* YIn6, (100)-oriented film, thickness t ≈ 10 Å: GGA-PBEsol work function Φ 3.99 eV
* ZrS3, Cl substituting for S (3-fold site) in a sheet, 4.17% Cl: HSE (remark: doubtful: the k-mesh, or the interpolation on it, may be too coarse) work function Φ 5.93 eV
* La2AuCu in Pmn21, (110) surface, 7.9 Å film: optB86b-vdW work function Φ 3.16 eV
* AuZnGe in F-43m, (110) surface, 6.4 Å film: HSE (remark: doubtful) work function Φ 4.49 eV